DFT results

r²SCAN run on Sr₅CaSnGeO₂ in Amm2 finished: computed VBM–CBM gap = 0.00 eV
GGA-PBE run on (001) cubic SrSi₂ surface, 9.8 Å slab finished: specific surface energy = 0.83 J/m²
GGA-PBEsol run on NiSi in Pmmn, (100) surface, 5.9 Å film finished: nearest-neighbor distance averaged over all atoms = 2.296 Å, film thickness (nucleus to nucleus) = 4.379 Å, min. internuclear distance = 2.253 Å
r²SCAN run on cesium manganese telluride Cs₂MnTe₂ in C2/c, K incorporated on the Cs sublattice, 1/12 substitution finished: total magnetic moment per cell = 0.000 μB, largest local spin magnetic moment μ_spin = 4.352 μB
SCAN run on Sb₂STe₂ in C2/m, Bi incorporated on the Te sublattice (2-fold site), Bi doping level: 25% finished: mean density of states in a window of roughly ±0.4 eV centred on E_F = 0.195 states/eV per atom
PBEsol+D3(BJ) run on Al₃Ga₃As₄Bi₂ in Cm, neutral interstitial As, relative to the pure elements, supercell of 48 atoms (remark: doubtful: it includes the strain energy of another functional's geometry) finished: E_f = 1.48 eV
SevenNet-l3i5 (machine-learned potential) run on Ir₃RuRh₆Ni₂Al₁₂ in Fmm2 finished: E_f = -0.99 eV atom⁻¹
optB86b-vdW run on NbWSSe₃ in P3m1, neutral interstitial W, 24-atom supercell (remark: doubtful) finished: mean density of states in a window of roughly ±0.4 eV centred on E_F = 0.343 states/eV per atom
HSE06@PBE run on MoTe₄Br in P1̄, atomically thin sheet, 1L finished: computed E_g^dir = 1.609 eV
GFN1-xTB (tight binding) run on ordered Sn₀.₅Ge₀.₂₅Si₀.₂₅ in R3m finished: K_0 = 67 GPa
GGA-PBEsol run on ordered Zr₀.₂₅Ti₀.₇₅Si in Pm, neutral Zr-on-Ti antisite (site 2 of 3), 32-atom supercell finished: mean density of states in a window of roughly ±0.4 eV centred on E_F = 0.377 states/eV per atom
GGA-PBEsol run on rock-salt SrO in Fm-3m, (001) surface, 12.8 Å film finished: ionization energy = 3.64 eV
DFT-LDA run on AgCuAl3 in P3m1 finished: mean density of states in a window of roughly ±0.4 eV centred on E_F = 0.306 states/eV per atom
GGA-PBEsol run on HfTi2N3 in I4/mmm, Pb substituting for Hf, 1 in 5 finished: mean density of states in a window of roughly ±0.4 eV centred on E_F = 0.389 states/eV per atom
WC run on barium titanium vanadium oxide Ba₂TiVO₆ in P4/mmm finished: E_f = -3.17 eV atom⁻¹
HSE run on Hg2SSe in P63mc, (10-10) surface, 11.3 Å film finished: electron affinity = 5.01 eV
revTPSS run on wurtzite MgTe, As incorporated on the Te sublattice, 1/18 substitution finished: computed max. energy gap near E_F = 2.589 eV, computed HOMO-LUMO gap = 0.000 eV; vs measured: undoped MgTe (β, wurtzite, P63mc): band gap = 3.49 eV (direct)
GGA-PBE run on NiCuAl intermetallic in F4̄3m, (110) surface plane, 9.9 Å slab finished: specific surface energy = 1.22 J/m²
HSE06@PBE run on lead sulfide PbS in P6₃mc, (112̄0) surface plane, 4.1 Å slab finished: electron affinity = 2.88 eV; vs measured: PbS (Fm-3m): electron affinity = 4.6 eV (300 K)
GGA-PBE run on (001) rock-salt AlAs surface in Fm3̄m, 10.6 Å slab finished: specific surface energy = 0.32 J/m²
SevenNet-0 (machine-learned potential) run on cesium silver selenide CsAg₄Se₃ in P4/mmm, N incorporated on the Se sublattice (4-fold site), 1/12 substitution finished: substitutional energy = 3.72 eV
DFT-LDA run on covellite CuS in P6₃/mmc, neutral S vacancy (5-fold site), Cu-rich environment, 36 atoms per supercell (remark: doubtful: it includes the strain energy of another functional's geometry) finished: E_f = 3.26 eV
DFT-LDA run on Sb₆STe₈ in C2/m, atomically thin sheet, 1L finished: direction-averaged hole mass m_h (harmonic mean) = 0.418 m0
DFT-LDA run on Zr₂IrAuSn₂ intermetallic in R3m, (112̄0) surface plane, 6.8 Å slab finished: work function Φ = 4.51 eV
HSE06@PBE run on (110) sphalerite ZnTe surface, 15.0 Å slab finished: computed VBM–CBM gap = 2.51 eV; vs measured: bulk ZnTe (F-43m): band gap = 2.26 eV (298 K)
HSE06@PBE run on SiO2 in Pna21, (010) surface, 14.1 Å film finished: electron affinity = 3.71 eV; vs measured: SiO2 (amorphous): electron affinity = 0.9 eV (298 K)
r²SCAN run on SnGeO4 in I-4m2 finished: m_e* = 0.25 m0
rev-vdW-DF2 run on niobium tungsten selenide NbWSe₄ in Cm, atomically thin sheet, number of layers: 3 finished: mean density of states in a window of roughly ±0.2 eV centred on E_F = 0.510 states/eV per atom
GGA-PBE run on (001) MnP-type NiGe surface, 11.5 Å slab finished: work function Φ = 4.08 eV
GGA-PBE run on W2MoSi6 in Immm, Zn substituting for Si (next to 1 Mo, 5 Si and 4 W), 1 in 18 finished: lattice parameter a = 3.219 Å, cell parameter along the b axis = 7.932 Å, c lattice constant = 9.660 Å, average distance from the dopant site to its 10 nearest neighbors = 2.651 Å, volumetric strain based on volume per atom = 0.573 %
GGA-PBE run on indium gallium aluminum arsenide InGa₂Al₂As₅ in R3m, (112̄0) surface plane, 4.1 Å slab finished: nearest-neighbor distance averaged over all atoms = 2.448 Å, film thickness (nucleus to nucleus) = 2.918 Å, min. internuclear distance = 2.414 Å
rev-vdW-DF2 run on PtSSe in C2/m, atomically thin sheet, 1L finished: cleavage energy = 0.38 J/m²